Calculated properties

r2SCAN+rVV10 gives the interface between Hf (0001) and Sr-terminated orthorhombic perovskite-type SrHfO3 (101) an interlayer distance at the interface of 2.59 Å.
HSE06 with spin–orbit coupling predicts that the junction between Ga0.6875In0.3125As and AlAs grown on In0.25Ga0.75As(001) has a ΔEc (AlAs relative to Ga0.6875In0.3125As) of 0.495 eV, a ΔEv (Ga0.6875In0.3125As relative to AlAs) of 0.538 eV, a theoretical band gap Eg of Ga0.6875In0.3125As of 0.809 eV and a theoretical band gap Eg of AlAs of 1.84 eV.
r2SCAN+rVV10 with HSE06 band edges predicts that the I4_1/amd TiO2 (112)/Fm-3m CaO (100) heterointerface has a ΔEv (TiO2 relative to CaO) of -2.63 eV and a ΔEc (TiO2 relative to CaO) of -4.35 eV.
r²SCAN predicts that alpha-WO3 in P4/nmm has a modulus of rigidity (G) of 97 GPa and a modulus of elasticity of 244 GPa.